First-principles data

formula & symmetry & system & functional & remark & result \\
\hline
cubic Sc2O3 & Ia-3 & N on O's site next to a vacancy of O & r2SCAN & N_O–v_O(+6) may not be converged & metastable transition level above valence band (+6/+5) 0.20 eV \\
ordered MgTe$_{0.75}$S$_{0.25}$ & Pmn2$_1$, No. 31 & (100) surface plane, outermost layer Mg$_2$TeS, subsurface Mg, from the bulk band edges & HSE06 & - & electron affinity 2.9 eV \\